(0001) surface of wurtzite CoO bearing 5.7 bridging OH groups per square nanometre, representing cobalt native oxide, reaction Ru(tmm)(CO)3 → Ru(tmm)(CO)2* + CO (Ru(tmm)(CO)3 = tricarbonyl(trimethylenemethane)ruthenium) at a full inhibitor layer of acetylacetone (enol) (bound by Hacac + OH* → C5H7O2* + H2O; 2.8 per nm²), less one molecule per cell,, at a gas pressure of 10 Pa, in a 1.40 nm² simulation cell by transition-state theory on r2SCAN+rVV10 (remark: not checked against measurements; from a constrained structure, not a true saddle; with estimated vibrations) -> log10 of the net rate per site in s⁻¹ at 150 °C, ignoring competing reactions -13.9, log10 of the net rate per site in s⁻¹ at 250 °C, ignoring competing reactions -11.3, log10 of the net rate per site in s⁻¹ at 350 °C, ignoring competing reactions -9.6
TiN(111), with a full layer of O in the places of the next N, after adsorbing 6.5 F per nm², in-plane supercell area: 0.93 nm2 by r2SCAN+rVV10 (remark: a rebuilt layer, which a real surface needn't reach) -> mean Bader charge of lifted surface Ti bonded to 3 F from the added atoms, before modification 2.09 e, Bader charge after modification (mean), lifted surface Ti bonded to 3 added F 2.43 e, avg. Ti–O backbond length, pre-modification (only bonds left intact, raised surface Ti with 3 added F attached) 1.957 Å, average post-modification Ti–O bond distance over the unbroken backbonds of lifted surface Ti coordinated to 3 added F 2.056 Å
electron-induced heterolysis YO(OH) → YO⁺ + OH⁻ in the gas phase by PBE0-D3(BJ)//ωB97X-D3(BJ) (remark: not checked against measurements) -> thermochemical threshold at 0 K 9.00 eV
adsorbed WCl6 on alpha-quartz SiO2(0001), 9.7 geminal SiOH/nm², adsorbed as the whole molecule, 0.70 per square nanometre by rev-vdW-DF2//r2SCAN+rVV10 (remark: the same calculation in r2SCAN+rVV10 missed its lab check) -> E_ads (negative for stable adsorption) -0.35 eV
CHF3 on NH2/H-terminated Si(100)-(2×1), one of each per dimer, with the NH2 groups all on one side of the dimer row, adsorbed as the whole molecule, 0.85 per square nanometre by r2SCAN+rVV10 (remark: not checked against measurements) -> E_ads (negative for stable adsorption) -0.28 eV
gas-phase reaction ScCl3(NCMe) → ScCl3 + MeCN, NCMe: acetonitrile by a collision-limit estimate on ωB97M-V//PBE0-D3(BJ) (remark: not checked against measurements) -> upper bound on log10(k∞/s⁻¹) at 200 °C 2.7, upper bound on log10(k∞/s⁻¹) at 300 °C 5.2, upper bound on log10(k∞/s⁻¹) at 400 °C 7.0
Cu substituting for Al at the Σ3 (111)[1-10] symmetric tilt grain boundary in CsCl-type NiAl, 3.52 solute atoms per nm² by LAK + Landauer transport (remark: the same calculation in r2SCAN missed its lab check on pure metals' clean boundaries; the solute hardly binds there; the solute's site lies off the boundary plane; may not be converged) -> excess specific resistance relative to the clean boundary 0.213 fΩ m², resistance–area product (RA) 0.931 fΩ m², average reflection probability R 50.1 %, G/A (Landauer) 0.5383 ×10¹⁵ S/m²
parallel PtS2 (top)/HfS2 (bottom) bilayer along the AbC AbC → AbC BcA sliding path, site order bottom to top, uppercase = anion, coherently strained layers by r2SCAN+rVV10 (remark: not checked against measurements) -> in-plane lattice parameter a 3.574 Å, HfS2 layer biaxial strain -1.47 %, PtS2 layer biaxial strain 1.31 %, change in the vacuum-to-vacuum electric potential difference, top minus bottom 68.0 mV, 2D ferroelectric polarization (half the magnitude of the out-of-plane dipole change per area on switching) 0.301 pC/m, interlayer binding energy (in AbC AbC stacking) 18.75 meV/Å²